We ran r²SCAN+rVV10 on HfRu<sub>2</sub>Se<sub>6</sub> (space group Pnnm) and found that its magnetic moment per atom is 0.0 μB/atom.
When ScPt<sub>2</sub>Zn (space group Fm-3m) is calculated with DFT-r2SCAN, the magnetic moment per atom is 0.0 μB/atom.
We ran r²SCAN+rVV10 on ScSb<sub>3</sub>Te<sub>6</sub> (space group R-3m) and found that its magnetic moment per atom is 0.0 μB/atom.
We ran DFT-PBEsol on ScTi3Mo2Al2 (space group P-4m2) and found that its magnetic moment per atom is 0.0 μB/atom.
We ran r²SCAN+rVV10 on Si(CN<sub>2</sub>)<sub>2</sub> (space group Pn-3m) and found that its magnetic moment per atom is 0.0 μB/atom.
We ran DFT-r2SCAN on SC16 GaAs and found that its magnetic moment per atom is 0.0 μB/atom.
When Bi<sub>2</sub>FeO<sub>5</sub> (space group P1) is calculated with r²SCAN+U+rVV10, the magnetic moment per atom is 0.0 μB/atom.
When Mn<sub>2</sub>Au<sub>3</sub>Si (space group P2<sub>1</sub>/m) is calculated with DFT-r2SCAN (remark: the magnetic order is undecided), the magnetic moment per atom is 0.2 μB/atom.
We ran DFT-r2SCAN on MnGaB (space group Pnma) and found that its magnetic moment per atom is 0.0 μB/atom.
When MgMn<sub>4</sub>Te<sub>5</sub> (space group I4/mmm) is calculated with r²SCAN+rVV10, the magnetic moment per atom is 0.0 μB/atom.
We ran r²SCAN+rVV10 on In<sub>2</sub>AsN (space group P3) and found that its magnetic moment per atom is 0.0 μB/atom.
We ran DFT-r2SCAN on YMnNiSi2 (space group P4/nmm) and found that its magnetic moment per atom is 0.0 μB/atom.
We ran r²SCAN+rVV10 on FeInIrS5 (space group C2/m) and found that its magnetic moment per atom is 0.0 μB/atom.
We ran DFT-r2SCAN on Pd<sub>3</sub>C<sub>2</sub> (space group P31m) (remark: the magnetic order is undecided) and found that its magnetic moment per atom is 0.3 μB/atom.
When Y<sub>2</sub>RuO<sub>5</sub> (space group P2<sub>1</sub>/c) is calculated with DFT-r2SCAN, the magnetic moment per atom is 0.0 μB/atom.
We ran DFT-r2SCAN on WOs<sub>9</sub> (space group P6<sub>3</sub>/mmc) and found that its magnetic moment per atom is 0.0 μB/atom.
When MnO<sub>2</sub> (space group P-31m) is calculated with DFT-r2SCAN, the magnetic moment per atom is 0.0 μB/atom.
We ran r²SCAN+rVV10 on CaLa2IrO6 (space group P21/c) (remark: the magnetic order is undecided) and found that its magnetic moment per atom is 0.1 μB/atom.
We ran DFT-HSE06 on Mg3Al3N5 (space group P2/m) and found that its magnetic moment per atom is 0.0 μB/atom.
When ZrNi<sub>3</sub> (space group Pmmn) is calculated with DFT-r2SCAN, the magnetic moment per atom is 0.0 μB/atom.
When Gd<sub>3</sub>InO<sub>6</sub> (space group R-3) is calculated with DFT-r2SCAN, the magnetic moment per atom is 0.0 μB/atom.
We ran HSE06+D3 on Ge5Se4S (space group Cmcm) and found that its magnetic moment per atom is 0.0 μB/atom.
When Sr<sub>3</sub>PtTe<sub>4</sub> (space group C2/m) is calculated with DFT-r2SCAN, the magnetic moment per atom is 0.0 μB/atom.
We ran DFT-r2SCAN on ScGaHfO5 (space group Cmc21) and found that its magnetic moment per atom is 0.0 μB/atom.
When AlPO<sub>4</sub> (space group P4<sub>2</sub>/m) is calculated with DFT-r2SCAN, the magnetic moment per atom is 0.0 μB/atom.
We ran r²SCAN+U on YMnO2(BO3) (space group P-1) and found that its magnetic moment per atom is 0.0 μB/atom.
We ran r²SCAN+rVV10 on YSeF (space group R-3m) and found that its magnetic moment per atom is 0.0 μB/atom.
We ran DFT-r2SCAN on NaAgXeO2 (space group P21/c) and found that its magnetic moment per atom is 0.0 μB/atom.
We ran DFT-r2SCAN on B8BaMg (space group No. 99) and found that its magnetic moment per atom is 0.0 μB/atom.
We ran DFT-r2SCAN on Li<sub>3</sub>C<sub>2</sub>Br (space group Cm) and found that its magnetic moment per atom is 0.0 μB/atom.
When SbB2CO6 (space group P21/c) is calculated with r²SCAN+rVV10, the magnetic moment per atom is 0.0 μB/atom.
When La<sub>2</sub>VTe<sub>4</sub> (space group P2<sub>1</sub>/c) is calculated with r²SCAN+rVV10, the magnetic moment per atom is 0.0 μB/atom.